## La2Cu3InGa4 [P-4m2]
r2SCAN results
5s orbital population per In atom (occupied states): 0.9
normalized first moment of the occupied In 5s projected density of states about E_F: -6.35 eV
5p orbital population per In atom (occupied states): 2.1
normalized first moment of the occupied In 5p projected density of states about E_F: -3.40 eV
4s orbital population per Ga atom (occupied states): 1.2
normalized first moment of the occupied Ga 4s projected density of states about E_F: -6.32 eV

## Pd3NiLa4 [Pmm2, No. 25]
r2SCAN results
4d orbital population per Pd atom (occupied states): 9.2
normalized first moment of the occupied Pd 4d projected density of states about E_F: -3.45 eV

## Fe8VTi3 [R3m, No. 160]
r2SCAN results
3d orbital population per Ti atom (occupied states): 2.9
normalized first moment of the occupied Ti 3d projected density of states about E_F: -2.11 eV
3d orbital population per V atom (occupied states): 3.8
normalized first moment of the occupied V 3d projected density of states about E_F: -2.19 eV
3d orbital population per Fe atom (occupied states): 6.8
normalized first moment of the occupied Fe 3d projected density of states about E_F: -2.71 eV

## RhSrBa2O6 [Fm-3m, No. 225]
r2SCAN results
5p orbital population per Ba atom (occupied states): 5.9
mean energy of the filled barium 5p states measured from the valence band edge: -11.30 eV
4d orbital population per Rh atom (occupied states): 6.3
mean energy of the filled rhodium 4d states measured from the valence band edge: -4.84 eV
2p orbital population per O atom (occupied states): 5.1
mean energy of the filled oxygen 2p states measured from the valence band edge: -1.82 eV

## Ga2Ag3La3 [Cmcm, No. 63]
r2SCAN results
5d orbital population per La atom (occupied states): 2.1
normalized first moment of the occupied La 5d projected density of states about E_F: -1.81 eV
4f orbital population per La atom (occupied states): 0.1
normalized first moment of the occupied La 4f projected density of states about E_F: -1.40 eV
4d orbital population per Ag atom (occupied states): 9.7
normalized first moment of the occupied Ag 4d projected density of states about E_F: -5.12 eV

## C11H15ClN4 [P21, No. 4]
r2SCAN+rVV10 results
3p orbital population per Cl atom (occupied states): 5.8
mean energy of the filled chlorine 3p states measured from the valence band edge: -0.13 eV

## Cu2La2O2TeSe [P4mm, No. 99]
r2SCAN results
4p orbital population per Se atom (occupied states): 4.8
mean energy of the filled selenium 4p states measured from the valence band edge: -3.83 eV

## C15H12N4O4S [P-1, No. 2]
r2SCAN+rVV10 results
2p orbital population per C atom (occupied states): 2.7
mean energy of the filled carbon 2p states measured from the valence band edge: -5.04 eV
1s orbital population per H atom (occupied states): 0.7
mean energy of the filled hydrogen 1s states measured from the valence band edge: -6.20 eV
2p orbital population per O atom (occupied states): 4.5
mean energy of the filled oxygen 2p states measured from the valence band edge: -3.72 eV

## ordered NiIn0.5Al0.5 [P4/mmm, No. 123]
r2SCAN results
3d orbital population per Ni atom (occupied states): 9.0
normalized first moment of the occupied Ni 3d projected density of states about E_F: -2.00 eV
5s orbital population per In atom (occupied states): 1.0
normalized first moment of the occupied In 5s projected density of states about E_F: -6.92 eV
5p orbital population per In atom (occupied states): 2.4
normalized first moment of the occupied In 5p projected density of states about E_F: -4.30 eV

## Ca4Ga2Si5 [P2/m]
r2SCAN results
4s orbital population per Ga atom (occupied states): 1.1
normalized first moment of the occupied Ga 4s projected density of states about E_F: -7.41 eV
4p orbital population per Ga atom (occupied states): 2.7
normalized first moment of the occupied Ga 4p projected density of states about E_F: -3.18 eV
3p orbital population per Si atom (occupied states): 3.3
normalized first moment of the occupied Si 3p projected density of states about E_F: -2.76 eV

## Y2Ni2Al [C2/c]
r2SCAN results
4d orbital population per Y atom (occupied states): 2.1
normalized first moment of the occupied Y 4d projected density of states about E_F: -2.17 eV
3d orbital population per Ni atom (occupied states): 8.9
normalized first moment of the occupied Ni 3d projected density of states about E_F: -2.03 eV
3p orbital population per Al atom (occupied states): 2.5
normalized first moment of the occupied Al 3p projected density of states about E_F: -2.48 eV

## Sr2TiO9As2 [Cc, No. 9]
r2SCAN results
3d orbital population per Ti atom (occupied states): 1.9
mean energy of the filled titanium 3d states measured from the valence band edge: -2.82 eV
4s orbital population per As atom (occupied states): 0.5
mean energy of the filled arsenic 4s states measured from the valence band edge: -8.02 eV
4p orbital population per As atom (occupied states): 1.2
mean energy of the filled arsenic 4p states measured from the valence band edge: -4.45 eV

## BiLiAs2O7 [C2, No. 5]
r2SCAN results
4p orbital population per As atom (occupied states): 1.2
mean energy of the filled arsenic 4p states measured from the valence band edge: -5.22 eV
2p orbital population per O atom (occupied states): 5.0
mean energy of the filled oxygen 2p states measured from the valence band edge: -2.92 eV

## AcCe5N6 [C2/m, No. 12]
r2SCAN results
5f orbital population per Ac atom (occupied states): 0.3
normalized first moment of the occupied Ac 5f projected density of states about E_F: -2.68 eV
2p orbital population per N atom (occupied states): 3.9
normalized first moment of the occupied N 2p projected density of states about E_F: -2.76 eV

## Gd4PtCd [F-43m]
r2SCAN results
4d orbital population per Cd atom (occupied states): 9.9
normalized first moment of the occupied Cd 4d projected density of states about E_F: -8.86 eV

## CoErSi2 [Cmcm, No. 63]
r2SCAN results
5d orbital population per Er atom (occupied states): 2.3
normalized first moment of the occupied Er 5d projected density of states about E_F: -3.03 eV
3d orbital population per Co atom (occupied states): 8.1
normalized first moment of the occupied Co 3d projected density of states about E_F: -1.79 eV
3p orbital population per Si atom (occupied states): 2.9
normalized first moment of the occupied Si 3p projected density of states about E_F: -3.74 eV